Simulation summary

The reaction NH2* + EtSH → SEt* + NH3 (EtSH = ethanethiol) on amorphous Si₃N₄ with 4.3×10¹⁴ cm⁻² NH₂ and 4.3×10¹⁴ cm⁻² NH (1.16 nm² cell) was studied in r²SCAN+rVV10 (remark: its edge-sharing tetrahedra may be unusually reactive; one patch of a glass that a learned potential made; the slab has a lower form), where its length of the new Si-S bond in the product equals 2.15 Å.
Within r²SCAN+rVV10, the reaction NH2* + BuSH → SBu* + NH3 (BuSH = butanethiol) on amorphous Si2N2O with 1.7 NH2, 3.4 OH and 3.4 NH per nm² (1.18 nm² cell) (remark: its edge-sharing tetrahedra may be unusually reactive; one patch of a glass that a learned potential made; the slab has a lower form) is found to have a length of the new Si-S bond in the product of 2.10 Å.